DFT results

Cu2CrSe4 (No. 121) | r2SCAN+rVV10 | electron effective mass 1.80 mₑ